First-principles data

DFT (PBEsol) predicts that P substituting for Al at the Σ3 (111)[1-10] symmetric tilt grain boundary in CsCl-type RuAl (1.62 solute atoms per nm²) (remark: not checked against measurements) has an E_seg (best site, relative to the matching site in bulk RuAl, negative if bound) of -0.08 eV.